Computed values

## Ge1 Rb2 Te4 Zn1 (I-42m, No. 121)
GGA-PBEsol results
enthalpy of formation: -0.56 eV atom⁻¹

## Ba1 Bi1 Sb2 (C2/m, No. 12)
PET-OMat-S (machine-learned potential) results
enthalpy of formation: -0.44 eV atom⁻¹